{"compound": "NaCl-type strontium monoselenide", "system": "(110)-oriented surface, 15.4 Å thick", "method": "GLLB-SC", "theoretical minimum direct band gap [eV]": 4.087, "experiment": "bulk SrSe (NaCl type, Fm-3m): smallest direct gap = 4.47 eV (single crystal, 2 K, direct gap at X point)"}
{"compound": "monoclinic Co2Al3", "space_group": "#12", "system": "(100)-oriented surface, 14.8 Å thick", "method": "PBEsol", "remark": "doubtful: the cells may differ in a second way, such as a distortion that only some of them made, so their differences needn't come from the stated change", "nearest-neighbor distance averaged over all atoms [Å]": 2.411, "geometric slab thickness excluding atomic radii [Å]": 12.74, "minimum interatomic distance [Å]": 2.350}
{"compound": "monoclinic KY2AgO4", "space_group": "#12", "system": "(010)-oriented surface, 8.6 Å thick", "method": "PBEsol", "theoretical minimum direct band gap [eV]": 2.575}
{"compound": "MnFe3F8", "space_group": "Cmmm", "system": "neutral F vacancy (site 1 of 3), 24-atom cell, from the pure elements", "method": "PBEsol", "remark": "not the ground state; doubtful", "defect formation enthalpy ΔHf [eV]": 4.4}